{"compound": "Ti3O", "space_group": "P6322", "method": "a learned potential, harmonic, on a structure that the potential relaxed and DFT didn't", "lowest zone-center optical phonon frequency (MLIP, imaginary shown as negative) [cm^-1]": 163, "highest Γ-point phonon frequency without LO-TO splitting (machine-learning potential) [cm^-1]": 556, "minimum phonon frequency over cell-doubling q-points with a machine-learned interatomic potential (negative values denote imaginary frequencies) [cm^-1]": 117, "most negative phonon frequency (MLIP, 0 if no imaginary modes) [cm^-1]": 0, "maximum phonon frequency (machine-learning potential) [cm^-1]": 556, "average phonon frequency from a machine-learning interatomic potential [cm^-1]": 304}
{"compound": "LiSb3F10", "space_group": "#1", "method": "PET-MAD, harmonic (on a structure that the potential relaxed and DFT didn't)", "lowest zone-center optical phonon frequency (MLIP, imaginary shown as negative) [cm^-1]": 34, "highest Γ-point phonon frequency without LO-TO splitting (machine-learning potential) [cm^-1]": 587, "minimum phonon frequency over cell-doubling q-points with a machine-learned interatomic potential (negative values denote imaginary frequencies) [cm^-1]": 20, "maximum phonon frequency (machine-learning potential) [cm^-1]": 614}
{"compound": "RaBa2Cl6", "space_group": "#71", "method": "PET-MAD, harmonic (on a structure that the potential relaxed and DFT didn't)", "lowest zone-center optical phonon frequency (MLIP, imaginary shown as negative) [cm^-1]": 48, "highest Γ-point phonon frequency without LO-TO splitting (machine-learning potential) [cm^-1]": 188, "minimum phonon frequency over cell-doubling q-points with a machine-learned interatomic potential (negative values denote imaginary frequencies) [cm^-1]": 33, "most negative phonon frequency (MLIP, 0 if no imaginary modes) [cm^-1]": 0, "maximum phonon frequency (machine-learning potential) [cm^-1]": 205, "average phonon frequency from a machine-learning interatomic potential [cm^-1]": 114}
{"compound": "FeTiSiO5", "space_group": "#15", "method": "PET-OMat, harmonic (on a structure that the potential relaxed and DFT didn't)", "lowest zone-center optical phonon frequency (MLIP, imaginary shown as negative) [cm^-1]": -171, "highest Γ-point phonon frequency without LO-TO splitting (machine-learning potential) [cm^-1]": 958, "minimum phonon frequency over cell-doubling q-points with a machine-learned interatomic potential (negative values denote imaginary frequencies) [cm^-1]": -163, "most negative phonon frequency (MLIP, 0 if no imaginary modes) [cm^-1]": -171, "maximum phonon frequency (machine-learning potential) [cm^-1]": 1007}
{"compound": "Ba3Ge2O7", "space_group": "#5", "method": "PET-MAD, harmonic (on a structure that the potential relaxed and DFT didn't)", "lowest zone-center optical phonon frequency (MLIP, imaginary shown as negative) [cm^-1]": 73, "highest Γ-point phonon frequency without LO-TO splitting (machine-learning potential) [cm^-1]": 790, "minimum phonon frequency over cell-doubling q-points with a machine-learned interatomic potential (negative values denote imaginary frequencies) [cm^-1]": 23, "most negative phonon frequency (MLIP, 0 if no imaginary modes) [cm^-1]": 0, "maximum phonon frequency (machine-learning potential) [cm^-1]": 805, "average phonon frequency from a machine-learning interatomic potential [cm^-1]": 297}
{"compound": "Cs3KHgSe3", "space_group": "#159", "method": "PET-MAD, harmonic (on a structure that the potential relaxed and DFT didn't)", "lowest zone-center optical phonon frequency (MLIP, imaginary shown as negative) [cm^-1]": -10, "highest Γ-point phonon frequency without LO-TO splitting (machine-learning potential) [cm^-1]": 175, "minimum phonon frequency over cell-doubling q-points with a machine-learned interatomic potential (negative values denote imaginary frequencies) [cm^-1]": 9, "most negative phonon frequency (MLIP, 0 if no imaginary modes) [cm^-1]": -10, "maximum phonon frequency (machine-learning potential) [cm^-1]": 188}
{"compound": "Cs2Cd3Bi", "space_group": "#194", "method": "PET-MAD, harmonic (on a structure that the potential relaxed and DFT didn't)", "lowest zone-center optical phonon frequency (MLIP, imaginary shown as negative) [cm^-1]": -37, "highest Γ-point phonon frequency without LO-TO splitting (machine-learning potential) [cm^-1]": 88, "minimum phonon frequency over cell-doubling q-points with a machine-learned interatomic potential (negative values denote imaginary frequencies) [cm^-1]": -24, "most negative phonon frequency (MLIP, 0 if no imaginary modes) [cm^-1]": -37, "maximum phonon frequency (machine-learning potential) [cm^-1]": 95}
{"compound": "K2Ba4W2O11", "space_group": "#1", "method": "PET-MAD, harmonic (on a structure that the potential relaxed and DFT didn't)", "lowest zone-center optical phonon frequency (MLIP, imaginary shown as negative) [cm^-1]": 53, "highest Γ-point phonon frequency without LO-TO splitting (machine-learning potential) [cm^-1]": 841, "minimum phonon frequency over cell-doubling q-points with a machine-learned interatomic potential (negative values denote imaginary frequencies) [cm^-1]": -23, "most negative phonon frequency (MLIP, 0 if no imaginary modes) [cm^-1]": -23, "maximum phonon frequency (machine-learning potential) [cm^-1]": 849}
{"compound": "Cu4CrBr6Cl", "space_group": "F-43m", "method": "PET-OMat, harmonic, on a structure that the potential relaxed and DFT didn't", "lowest zone-center optical phonon frequency (MLIP, imaginary shown as negative) [cm^-1]": -8, "highest Γ-point phonon frequency without LO-TO splitting (machine-learning potential) [cm^-1]": 230, "minimum phonon frequency over cell-doubling q-points with a machine-learned interatomic potential (negative values denote imaginary frequencies) [cm^-1]": -10, "most negative phonon frequency (MLIP, 0 if no imaginary modes) [cm^-1]": -10, "maximum phonon frequency (machine-learning potential) [cm^-1]": 232}
{"compound": "Ta3O4", "space_group": "#2", "method": "PET-MAD, harmonic (on a structure that the potential relaxed and DFT didn't)", "lowest zone-center optical phonon frequency (MLIP, imaginary shown as negative) [cm^-1]": 99, "highest Γ-point phonon frequency without LO-TO splitting (machine-learning potential) [cm^-1]": 635, "minimum phonon frequency over cell-doubling q-points with a machine-learned interatomic potential (negative values denote imaginary frequencies) [cm^-1]": 32, "most negative phonon frequency (MLIP, 0 if no imaginary modes) [cm^-1]": 0, "maximum phonon frequency (machine-learning potential) [cm^-1]": 638, "average phonon frequency from a machine-learning interatomic potential [cm^-1]": 308}
{"compound": "sodium zinc fluoride", "space_group": "#146", "method": "a learned potential, harmonic, on a structure that the potential relaxed and DFT didn't", "lowest zone-center optical phonon frequency (MLIP, imaginary shown as negative) [cm^-1]": 29, "highest Γ-point phonon frequency without LO-TO splitting (machine-learning potential) [cm^-1]": 514, "minimum phonon frequency over cell-doubling q-points with a machine-learned interatomic potential (negative values denote imaginary frequencies) [cm^-1]": 29, "most negative phonon frequency (MLIP, 0 if no imaginary modes) [cm^-1]": 0, "maximum phonon frequency (machine-learning potential) [cm^-1]": 543, "average phonon frequency from a machine-learning interatomic potential [cm^-1]": 237}
{"compound": "NbNBr", "space_group": "#59", "system": "element: Br", "method": "PET-MAD, harmonic (on a structure that the potential relaxed and DFT didn't)", "lowest zone-center optical phonon frequency (MLIP, imaginary shown as negative) [cm^-1]": 69, "highest Γ-point phonon frequency without LO-TO splitting (machine-learning potential) [cm^-1]": 597, "minimum phonon frequency over cell-doubling q-points with a machine-learned interatomic potential (negative values denote imaginary frequencies) [cm^-1]": -99, "most negative phonon frequency (MLIP, 0 if no imaginary modes) [cm^-1]": -99, "maximum phonon frequency (machine-learning potential) [cm^-1]": 641}